Relaxed structures from a DFT study of these cases:
- Mg on Ga's site with added H near the interface of amorphous HfO2 on amorphous InGaZnO4
- Mg on Ga's site near the interface of amorphous HfO2 on amorphous InGaZnO4

They can include metastable forms and reference structures, such as a clean host or a free molecule. Learned potentials proposed many of the starting structures, and made any amorphous part.

A periodic cell (Ga19HHf40In20MgO160Zn20, charge +1, net moment 1 μB), relaxed in r2SCAN:
261
Lattice="11 0 0 0 11 0 0 0 26.3517" pbc="T T T"
O 7.853 1.003 0.119
O 6.072 8.391 0.134
In 1.732 9.305 0.219
O 4.39 5.712 0.438
O 5.194 0.088 0.464
Ga 0.886 4.35 0.717
O 3.447 8.264 0.668
In 9.531 2.195 0.889
O 10.378 5.599 0.89
Zn 5.212 2.043 0.979
O 0.213 7.966 1.12
Zn 6.955 7.438 1.6
O 7.601 9.817 1.578
O 7.182 5.396 1.716
In 4.842 9.559 1.807
In 9.723 9.581 1.843
In 1.886 1.056 1.896
O 0.78 10.292 1.852
Zn 7.247 0.628 2.035
O 0.757 2.855 1.987
O 1.849 5.376 1.992
O 3.664 2.166 2.187
Ga 9.008 5.518 2.238
In 3.658 6.595 2.215
O 6.655 2.423 2.312
O 8.765 7.481 2.262
Ga 0.671 6.789 2.477
O 9.24 0.844 2.629
O 9.235 3.667 2.653
O 5.371 7.76 2.795
O 3.245 10.466 2.84
Zn 2.96 3.782 2.904
Zn 6.234 4.194 2.998
O 2.009 7.839 3.128
O 5.904 10.927 3.37
O 4.519 4.879 3.469
O 10.45 5.96 3.626
Ga 1.663 9.631 3.574
Zn 4.248 0.964 3.706
In 0.119 3.868 3.795
Zn 8.225 2.46 3.913
O 10.312 9.303 3.904
O 1.237 0.633 4.082
O 7.673 6.016 4.534
In 9.123 7.628 4.52
In 10.209 0.37 4.596
O 2.004 4.021 4.586
In 5.804 7.22 4.781
Ga 6.855 10.423 4.854
O 6.771 3.325 4.969
O 3.698 6.85 4.953
O 7.298 8.693 4.966
O 8.184 0.718 5.232
O 10.193 2.651 5.183
O 3.761 1.76 5.376
O 2.104 9.464 5.424
In 3.658 4.835 5.557
Ga 7.281 4.835 5.906
In 2.04 0.64 6.084
Zn 5.437 2.192 6.077
Ga 3.023 8.041 6.136
O 5.98 0.111 6.337
O 5.655 5.624 6.325
O 9.927 7.537 6.461
O 10.978 10.742 6.484
O 4.779 8.496 6.746
Zn 0.404 8.804 6.783
Ga 10.642 3.073 6.943
Ga 7.759 1.005 7.11
O 0.101 4.791 7.385
O 8.374 4.881 7.383
O 1.831 7.446 7.38
Ga 4.887 10.177 7.502
O 1.021 1.937 7.588
O 3.31 4.519 7.573
Ga 9.779 6.112 7.57
O 6.501 2.306 7.674
O 3.147 10.748 7.703
O 9.22 2.162 7.756
Zn 5.555 6.971 7.751
Zn 1.755 5.624 8.097
O 8.463 10.585 8.054
In 10.412 0.401 8.426
O 7.228 7.263 8.652
O 0.613 9.559 8.828
In 7.836 3.481 8.983
O 5.739 10.507 9.087
Zn 2.059 2.237 9.15
Ga 4.26 4.51 9.236
O 4.559 6.414 9.306
O 10.29 6.714 9.299
In 7.593 9.173 9.261
Ga 2.394 9.986 9.253
Zn 5.563 1.48 9.444
O 3.961 2.657 9.507
O 6.112 4.42 9.977
O 3.63 8.868 9.958
O 2.374 5.439 10.068
Ga 10.919 8.361 10.071
O 7.327 1.85 10.216
O 2.28 0.451 10.323
O 10.209 0.915 10.405
O 9.264 3.931 10.441
In 6.379 6.55 10.543
Ga 3.157 7.152 10.511
O 9.307 9.074 10.611
Ga 9.712 5.678 10.729
O 1.404 2.756 10.933
Mg 5.028 9.937 10.899
O 1.386 7.909 11.093
O 6.591 8.699 11.092
In 8.446 0.55 11.354
Zn 0.74 0.606 11.586
O 5.262 1.071 11.592
In 3.391 1.913 11.599
Ga 1.704 4.44 11.596
O 8.231 6.336 11.577
Zn 6.418 2.836 11.84
O 0.036 5.245 11.916
O 4.542 6.856 11.951
O 3.503 4.013 12.06
In 9.802 3.2 12.382
In 8.521 8.373 12.514
O 0.331 9.969 12.591
O 7.952 2.077 12.886
Ga 4.494 5.259 12.873
O 4.511 9.846 12.873
H 4.987 10.702 12.91
Ga 1.004 8.304 12.964
O 8.126 10.444 13.045
O 6.144 4.397 13.097
O 10.77 1.565 13.184
O 2.611 0.998 13.319
O 10.358 7.469 13.363
Zn 5.492 8.208 13.373
O 1.997 6.705 13.471
O 1.225 3.922 13.576
Zn 7.735 5.664 13.606
O 7.163 7.492 13.774
Zn 10.261 10.704 13.949
O 9.399 4.551 13.952
Hf 0.215 5.694 14.109
Zn 3.111 10.323 14.233
Hf 1.406 2.142 14.447
Hf 7.455 0.935 14.64
O 4.256 5.501 14.706
O 1.845 8.857 14.737
O 5.666 2.222 15.056
O 4.67 8.22 15.196
Hf 2.975 7.097 15.273
Hf 5.655 4.201 15.374
O 8.996 10.861 15.421
O 0.687 0.303 15.541
O 7.338 5.147 15.611
O 8.447 2.331 15.729
O 6.101 10.807 15.71
O 2.882 2.592 15.835
O 1.636 5.612 15.836
O 0.097 2.793 15.922
O 10.184 5.995 15.889
O 3.388 10.685 16.123
Hf 9.166 4.256 16.172
Hf 4.522 1.254 16.52
Hf 10.025 1.153 16.592
Hf 5.765 9.023 16.713
Hf 1.26 9.708 16.744
O 7.461 8.074 16.917
O 2.36 7.84 17.129
O 10.761 8.24 17.134
O 5.385 4.257 17.32
Hf 0.567 6.387 17.43
Hf 1.757 3.343 17.459
O 10.864 4.324 17.645
O 5.02 7.374 17.838
O 8.282 4.631 17.939
O 10.459 10.588 17.851
O 5.837 1.449 18.04
Hf 6.708 6.102 18.131
Hf 8.999 8.756 18.133
O 9.32 1.987 18.31
O 3.458 2.274 18.262
O 2.212 10.233 18.372
O 2.093 5.131 18.55
O 5.095 9.883 18.517
O 1.016 1.948 18.619
O 7.953 10.415 18.592
Hf 3.522 8.481 18.998
Hf 5.201 3.205 19.139
O 8.081 7.181 19.179
Hf 9.798 3.801 19.297
O 10.569 6.104 19.316
Hf 6.281 0.224 19.744
Hf 9.624 0.438 19.651
Hf 2.533 0.834 19.669
O 5.806 5.296 19.683
O 1.648 7.757 19.691
O 9.952 8.868 19.989
O 6.82 2.498 20.163
O 4.536 1.255 20.37
Hf 1.369 5.748 20.364
O 8.604 4.798 20.535
O 0.467 0.166 20.618
O 4.252 7.585 20.646
O 2.969 9.911 20.618
O 0.412 4.011 20.71
O 9.638 2.227 20.782
O 4.145 3.817 20.78
Hf 9.244 6.717 20.89
O 8.078 0.171 20.951
Hf 0.781 9.108 21.026
O 2.246 1.979 21.378
O 5.96 9.902 21.446
Hf 4.665 5.705 21.573
Hf 7.541 3.522 21.721
O 0.148 7.014 21.753
Hf 0.354 2.231 21.863
O 7.874 7.82 21.859
O 2.537 5.917 21.981
Hf 4.162 9.205 22.24
Hf 4.103 2.321 22.301
O 6.503 5.183 22.272
Hf 7.875 9.768 22.401
O 2.055 8.677 22.608
O 10.026 9.552 22.589
O 4.006 0.208 22.835
O 6.149 2.406 22.88
O 8.953 5.638 22.869
O 5.076 7.365 23.088
O 4.141 4.275 23.201
O 8.68 2.898 23.286
Hf 1.517 6.943 23.436
O 0.583 0.807 23.46
O 0.384 3.391 23.514
Hf 7.241 6.694 23.546
O 8.484 0.111 24.058
O 7.241 8.738 24.129
O 3.242 2.111 24.285
Hf 9.677 4.417 24.357
Hf 10.384 10.416 24.381
O 3.954 9.251 24.515
O 6.1 0.292 24.559
Hf 7.269 1.992 24.568
O 0.085 6.02 24.611
O 2.951 6.33 24.702
Hf 4.099 0.232 24.852
O 5.89 5.814 24.885
O 0.578 8.636 24.893
Hf 1.187 2.068 24.996
Hf 3.998 4.345 25.162
O 8.474 6.305 25.277
Hf 4.576 7.401 25.307
O 5.57 3.051 25.708
O 8.247 3.548 25.667
Hf 7.242 10.008 25.767
O 10.767 0.822 25.935
O 10.755 3.361 25.923
Hf 10.134 7.261 25.88
O 2.268 3.682 26.012
O 9.272 9.251 25.953
O 2.368 0.381 26.107
Zn 6.859 4.813 26.25

A periodic cell (Ga19HHf40In20MgO160Zn20, charge +1, net moment 1 μB), relaxed in r2SCAN:
261
Lattice="11 0 0 0 11 0 0 0 26.3517" pbc="T T T"
O 7.879 1.051 0.057
O 6.054 8.418 0.083
In 1.722 9.339 0.226
O 4.406 5.7 0.411
O 5.19 0.106 0.459
O 3.44 8.287 0.64
Ga 0.889 4.345 0.715
In 9.544 2.167 0.871
O 10.402 5.609 0.892
Zn 5.227 2.036 0.966
O 0.219 7.973 1.132
Zn 7.001 7.514 1.541
O 7.649 9.773 1.522
O 7.202 5.444 1.644
In 4.861 9.575 1.797
In 1.903 1.062 1.905
In 9.713 9.549 1.861
O 0.763 10.303 1.871
Zn 7.266 0.597 2.044
O 0.772 2.858 1.994
O 1.866 5.379 1.986
In 3.635 6.632 2.119
O 3.675 2.194 2.207
Ga 9.009 5.517 2.232
O 8.781 7.451 2.324
O 6.595 2.43 2.354
Ga 0.67 6.783 2.488
O 9.239 3.676 2.633
O 9.238 0.903 2.659
O 5.363 7.74 2.732
Zn 6.161 4.23 2.769
O 3.236 10.472 2.821
Zn 2.987 3.824 2.906
O 2.021 7.828 3.151
O 5.875 10.85 3.392
O 4.565 4.968 3.494
Ga 1.685 9.63 3.582
Zn 4.277 0.963 3.699
O 10.482 5.939 3.651
Zn 8.14 2.448 3.785
In 0.114 3.852 3.795
O 10.287 9.292 3.939
O 1.237 0.611 4.095
O 7.705 5.9 4.501
In 9.1 7.593 4.522
In 10.194 0.377 4.582
O 2.021 4.032 4.587
In 5.812 7.002 4.621
Ga 6.838 10.31 4.837
O 7.205 8.558 5.021
O 6.859 3.166 5.089
O 3.745 6.862 5.081
O 8.181 0.582 5.245
O 10.245 2.621 5.205
O 3.755 1.747 5.385
O 2.116 9.456 5.458
In 3.645 4.817 5.595
Ga 7.316 4.737 5.883
In 2.018 0.656 6.077
Zn 5.446 2.157 6.058
Ga 3.009 8.038 6.222
O 5.963 0.06 6.313
O 5.677 5.516 6.317
O 9.885 7.521 6.479
O 10.966 10.74 6.494
Zn 0.363 8.798 6.733
Ga 10.642 3.05 6.954
Ga 7.738 0.967 7.061
O 4.61 8.466 7.141
O 0.077 4.766 7.421
O 8.354 4.875 7.403
O 1.758 7.427 7.411
Ga 4.87 10.239 7.503
O 1.006 1.919 7.639
O 3.283 4.492 7.621
Ga 9.765 6.099 7.59
O 6.455 2.217 7.726
O 9.184 2.15 7.745
Zn 5.622 6.859 7.708
O 3.131 10.833 7.734
Zn 1.726 5.604 8.107
O 8.417 10.588 8.093
In 10.369 0.384 8.423
O 7.232 7.214 8.682
O 0.578 9.548 8.834
In 7.816 3.453 8.937
H 4.05 8.437 8.992
O 5.698 10.474 9.119
Zn 2.065 2.221 9.182
Ga 2.317 10.046 9.209
Ga 4.211 4.503 9.291
O 4.529 6.41 9.319
O 10.3 6.67 9.33
In 7.579 9.142 9.263
Zn 5.529 1.439 9.443
O 3.962 2.636 9.581
O 3.602 8.776 9.799
O 6.099 4.427 10.039
O 2.363 5.345 10.119
Ga 10.924 8.326 10.077
O 7.206 1.919 10.281
O 2.299 0.381 10.397
O 10.155 0.916 10.395
O 9.123 3.925 10.515
In 6.358 6.553 10.577
Ga 3.091 7.026 10.629
O 9.304 9.023 10.589
Ga 9.661 5.662 10.757
O 1.415 2.686 10.97
Mg 5.041 9.938 10.979
O 1.444 7.948 11.086
O 6.567 8.671 11.084
In 8.388 0.632 11.364
O 5.227 0.849 11.547
Zn 0.7 0.629 11.59
O 8.21 6.358 11.626
In 3.43 1.862 11.656
Zn 6.628 3.22 11.746
Ga 1.683 4.356 11.675
O 0.008 5.203 11.914
O 4.498 6.821 11.942
O 3.509 3.966 12.128
In 9.794 3.238 12.462
In 8.54 8.411 12.504
O 0.268 9.961 12.559
O 4.315 9.669 12.758
O 7.906 2.156 12.876
Ga 4.45 5.266 12.927
Ga 1.024 8.344 12.99
O 8.088 10.48 13.009
O 6.16 4.527 13.134
O 10.734 1.565 13.182
O 2.594 1.013 13.342
O 10.372 7.478 13.347
O 2.003 6.706 13.447
Zn 5.501 8.341 13.384
O 1.179 3.912 13.596
Zn 7.738 5.784 13.715
O 7.155 7.61 13.796
Zn 10.215 10.712 13.933
O 9.372 4.606 13.989
Hf 0.211 5.723 14.131
Zn 3.245 10.328 14.185
Hf 1.379 2.113 14.486
Hf 7.38 0.966 14.612
O 4.245 5.516 14.75
O 1.849 8.877 14.72
O 5.617 2.256 15.046
O 4.688 8.254 15.209
Hf 2.98 7.14 15.27
Hf 5.667 4.229 15.401
O 8.921 10.876 15.384
O 0.627 0.316 15.51
O 8.375 2.358 15.709
O 7.333 5.212 15.675
O 6.055 10.833 15.704
O 2.835 2.609 15.849
O 1.628 5.666 15.819
O 0.022 2.797 15.915
O 10.179 6.016 15.907
O 3.322 10.734 16.08
Hf 9.184 4.258 16.197
Hf 4.502 1.268 16.522
Hf 9.953 1.151 16.564
Hf 5.812 9.03 16.729
Hf 1.282 9.752 16.722
O 7.501 8.074 16.904
O 2.385 7.873 17.118
O 10.787 8.266 17.119
O 5.368 4.255 17.324
Hf 0.584 6.418 17.441
Hf 1.757 3.358 17.491
O 10.882 4.345 17.641
O 5.054 7.389 17.824
O 10.471 10.613 17.819
O 5.838 1.461 18.022
O 8.299 4.622 17.956
Hf 6.745 6.106 18.12
Hf 9.026 8.766 18.126
O 9.321 2.001 18.29
O 3.459 2.277 18.26
O 2.226 10.269 18.356
O 2.111 5.152 18.543
O 5.106 9.903 18.495
O 7.964 10.425 18.554
O 1.014 1.995 18.674
Hf 3.537 8.501 18.991
Hf 5.213 3.21 19.143
O 8.108 7.186 19.17
Hf 9.831 3.797 19.304
O 10.586 6.121 19.31
Hf 9.661 0.444 19.636
Hf 6.307 0.246 19.733
Hf 2.551 0.847 19.681
O 5.835 5.297 19.669
O 1.659 7.773 19.67
O 9.971 8.91 19.966
O 6.841 2.498 20.147
O 4.556 1.272 20.36
Hf 1.391 5.77 20.369
O 8.633 4.792 20.536
O 0.499 0.172 20.61
O 4.271 7.593 20.621
O 2.998 9.925 20.599
O 0.43 4.038 20.721
O 9.679 2.222 20.759
O 4.16 3.832 20.773
O 8.107 0.178 20.919
Hf 9.263 6.708 20.892
Hf 0.788 9.122 21.025
O 2.268 1.996 21.382
O 5.984 9.922 21.424
Hf 4.686 5.721 21.564
Hf 7.542 3.529 21.717
O 0.169 7.024 21.74
O 7.897 7.832 21.835
Hf 0.378 2.241 21.866
O 2.562 5.939 21.974
Hf 4.182 9.229 22.231
Hf 4.128 2.335 22.305
O 6.526 5.202 22.26
Hf 7.901 9.779 22.38
O 2.079 8.691 22.587
O 10.072 9.548 22.56
O 4.032 0.228 22.824
O 6.165 2.417 22.863
O 8.976 5.659 22.86
O 5.09 7.39 23.065
O 8.716 2.901 23.248
O 4.16 4.289 23.191
O 0.611 0.815 23.447
Hf 1.539 6.964 23.438
O 0.413 3.398 23.514
Hf 7.268 6.721 23.536
O 8.52 0.115 24.01
O 7.268 8.757 24.103
O 3.268 2.123 24.286
Hf 9.706 4.419 24.331
Hf 10.406 10.414 24.36
O 3.966 9.269 24.484
O 6.127 0.3 24.553
Hf 7.312 1.993 24.564
O 0.11 6.019 24.596
O 2.963 6.339 24.692
Hf 4.131 0.242 24.85
O 5.904 5.844 24.853
O 0.621 8.628 24.881
Hf 1.21 2.064 24.996
Hf 4.01 4.344 25.155
O 8.496 6.348 25.265
Hf 4.593 7.425 25.269
O 8.261 3.593 25.609
O 5.584 3.065 25.703
Hf 7.29 10.023 25.77
O 10.802 0.804 25.92
O 10.761 3.348 25.921
Hf 10.17 7.267 25.863
O 9.314 9.246 25.899
O 2.274 3.688 26.008
O 2.391 0.395 26.113
Zn 6.893 4.852 26.189

A periodic cell (Ga19HHf40In20MgO160Zn20, charge +1, net moment 1 μB), relaxed in r2SCAN:
261
Lattice="11 0 0 0 11 0 0 0 26.3517" pbc="T T T"
O 7.862 1.008 0.1
O 6.072 8.388 0.125
In 1.735 9.304 0.223
O 4.397 5.703 0.433
O 5.198 0.083 0.466
Ga 0.891 4.343 0.718
O 3.449 8.257 0.665
In 9.531 2.184 0.878
O 10.388 5.598 0.889
Zn 5.218 2.036 0.977
O 0.216 7.961 1.122
Zn 6.966 7.45 1.595
O 7.611 9.799 1.567
O 7.186 5.399 1.705
In 4.846 9.552 1.805
In 9.718 9.568 1.843
In 1.887 1.048 1.891
O 0.772 10.289 1.852
Zn 7.248 0.611 2.034
O 0.767 2.85 1.991
O 1.853 5.368 1.997
O 3.665 2.158 2.186
Ga 9.01 5.512 2.229
In 3.656 6.586 2.203
O 6.648 2.416 2.318
O 8.772 7.467 2.275
Ga 0.67 6.78 2.478
O 9.24 0.853 2.633
O 9.24 3.664 2.641
O 5.368 7.747 2.79
O 3.235 10.451 2.832
Zn 2.96 3.772 2.913
Zn 6.221 4.193 2.964
O 2.009 7.83 3.133
O 5.889 10.9 3.379
O 4.519 4.874 3.476
O 10.454 5.948 3.631
Ga 1.656 9.621 3.574
Zn 4.242 0.947 3.696
In 0.116 3.858 3.793
Zn 8.205 2.443 3.863
O 10.311 9.294 3.908
O 1.237 0.617 4.086
O 7.668 6 4.532
In 9.118 7.615 4.517
In 10.204 0.366 4.587
O 2.001 4.004 4.598
In 5.794 7.187 4.768
Ga 6.839 10.394 4.856
O 6.783 3.301 4.965
O 3.691 6.825 4.971
O 7.285 8.665 4.979
O 8.175 0.692 5.221
O 10.197 2.634 5.183
O 3.757 1.746 5.369
O 2.089 9.445 5.435
In 3.652 4.809 5.576
Ga 7.278 4.815 5.894
Zn 5.452 2.175 6.018
In 2.035 0.629 6.08
Ga 3.013 8.021 6.145
O 5.648 5.591 6.327
O 5.98 0.092 6.352
O 9.918 7.527 6.463
O 10.96 10.737 6.484
O 4.767 8.483 6.753
Zn 0.398 8.796 6.767
Ga 10.646 3.054 6.935
Ga 7.76 0.996 7.076
O 0.091 4.771 7.391
O 8.36 4.881 7.383
O 1.812 7.415 7.376
Ga 4.876 10.154 7.516
O 1.016 1.921 7.595
O 6.5 2.309 7.643
O 3.294 4.453 7.599
Ga 9.778 6.101 7.57
Zn 5.568 6.957 7.737
O 3.146 10.769 7.706
O 9.209 2.16 7.757
Zn 1.751 5.598 8.092
O 8.439 10.601 8.072
In 10.402 0.382 8.43
O 7.225 7.262 8.658
O 0.608 9.55 8.821
In 7.836 3.475 8.949
Zn 2.057 2.235 9.149
O 5.703 10.515 9.116
Ga 2.385 9.99 9.247
Zn 5.537 1.472 9.285
Ga 4.223 4.514 9.278
O 4.563 6.39 9.276
O 10.287 6.677 9.305
In 7.599 9.173 9.268
O 3.987 2.631 9.572
O 3.623 8.832 9.867
O 6.122 4.431 10.042
O 2.393 5.41 10.075
Ga 10.931 8.331 10.06
O 7.164 1.913 10.244
O 2.257 0.452 10.325
O 10.145 0.927 10.396
O 9.153 3.934 10.509
Ga 3.156 7.145 10.502
In 6.364 6.576 10.559
O 9.323 9.042 10.586
Ga 9.67 5.679 10.748
O 1.402 2.768 10.921
Mg 4.976 9.829 10.937
O 1.399 7.901 11.085
O 6.61 8.7 11.084
In 8.361 0.652 11.345
Zn 0.695 0.607 11.567
In 3.376 1.923 11.603
Ga 1.7 4.441 11.621
O 8.214 6.366 11.613
O 5.211 0.896 11.745
Zn 6.623 3.22 11.735
O 0.016 5.236 11.91
O 4.537 6.831 11.894
O 3.507 4.008 12.092
In 9.838 3.241 12.443
H 5.003 0.3 12.511
In 8.539 8.421 12.495
O 0.311 9.968 12.575
O 4.399 9.704 12.817
O 7.926 2.17 12.861
Ga 4.463 5.3 12.893
Ga 1.033 8.325 12.963
O 8.106 10.502 13.01
O 6.159 4.521 13.136
O 10.765 1.563 13.173
O 2.625 1.032 13.323
O 10.373 7.488 13.36
Zn 5.52 8.345 13.412
O 2.01 6.705 13.457
O 1.184 3.918 13.579
Zn 7.747 5.774 13.689
O 7.175 7.602 13.804
Zn 10.237 10.713 13.927
O 9.386 4.603 13.981
Hf 0.219 5.728 14.125
Zn 3.236 10.311 14.18
Hf 1.404 2.126 14.464
Hf 7.417 0.972 14.615
O 4.246 5.519 14.726
O 1.851 8.867 14.738
O 5.643 2.255 15.046
Hf 2.986 7.135 15.273
O 4.709 8.224 15.263
Hf 5.664 4.234 15.383
O 8.956 10.882 15.387
O 0.656 0.32 15.522
O 8.414 2.357 15.709
O 7.337 5.201 15.664
O 6.088 10.837 15.715
O 2.861 2.614 15.843
O 1.639 5.656 15.829
O 0.061 2.801 15.92
O 10.189 6.018 15.908
O 3.345 10.732 16.084
Hf 9.185 4.267 16.186
Hf 4.514 1.271 16.513
Hf 9.988 1.155 16.57
Hf 5.822 9.04 16.742
Hf 1.29 9.741 16.717
O 7.504 8.065 16.916
O 2.391 7.86 17.135
O 10.793 8.263 17.131
O 5.376 4.261 17.321
Hf 0.589 6.412 17.44
Hf 1.758 3.354 17.476
O 10.88 4.341 17.646
O 10.465 10.607 17.831
O 5.064 7.398 17.864
O 5.838 1.459 18.033
O 8.301 4.623 17.955
Hf 6.742 6.103 18.125
Hf 9.03 8.76 18.134
O 9.323 1.995 18.299
O 3.461 2.277 18.262
O 2.231 10.257 18.36
O 5.103 9.904 18.517
O 2.11 5.142 18.551
O 7.957 10.413 18.572
O 1.018 1.98 18.658
Hf 3.533 8.496 18.996
Hf 5.209 3.212 19.138
O 8.106 7.181 19.182
Hf 9.821 3.797 19.3
O 10.584 6.115 19.319
Hf 9.647 0.441 19.64
Hf 6.297 0.24 19.743
Hf 2.545 0.842 19.674
O 5.829 5.293 19.677
O 1.658 7.765 19.685
O 9.969 8.894 19.983
O 6.83 2.494 20.158
O 4.546 1.261 20.37
Hf 1.384 5.758 20.368
O 8.626 4.791 20.541
O 0.485 0.17 20.615
O 4.263 7.59 20.642
O 2.98 9.916 20.614
O 0.425 4.025 20.721
O 9.659 2.224 20.772
O 4.156 3.823 20.778
O 8.098 0.169 20.935
Hf 9.258 6.708 20.897
Hf 0.793 9.116 21.029
O 2.26 1.985 21.385
O 5.974 9.912 21.442
Hf 4.679 5.71 21.568
Hf 7.546 3.522 21.719
O 0.163 7.02 21.752
Hf 0.367 2.234 21.864
O 7.888 7.822 21.854
O 2.553 5.926 21.982
Hf 4.175 9.209 22.239
Hf 4.116 2.324 22.304
O 6.517 5.186 22.27
Hf 7.89 9.77 22.392
O 2.071 8.681 22.607
O 10.046 9.55 22.583
O 4.017 0.21 22.834
O 6.16 2.405 22.876
O 8.966 5.646 22.869
O 5.088 7.368 23.084
O 4.153 4.276 23.199
O 8.694 2.9 23.276
Hf 1.529 6.949 23.439
O 0.594 0.807 23.456
O 0.395 3.391 23.516
Hf 7.252 6.7 23.546
O 8.497 0.112 24.042
O 7.254 8.741 24.122
O 3.255 2.113 24.288
Hf 9.688 4.416 24.352
Hf 10.394 10.414 24.376
O 3.966 9.251 24.511
O 6.11 0.291 24.56
Hf 7.287 1.987 24.567
O 0.097 6.018 24.607
O 2.959 6.327 24.701
Hf 4.11 0.23 24.852
O 5.899 5.817 24.88
O 0.593 8.631 24.89
Hf 1.196 2.065 24.995
Hf 4.004 4.339 25.161
O 8.484 6.311 25.276
Hf 4.584 7.4 25.302
O 5.578 3.05 25.71
O 8.255 3.554 25.655
Hf 7.255 10.007 25.769
O 10.779 0.818 25.931
O 10.761 3.355 25.924
Hf 10.147 7.26 25.874
O 9.285 9.248 25.941
O 2.273 3.679 26.012
O 2.376 0.375 26.107
Zn 6.863 4.812 26.242
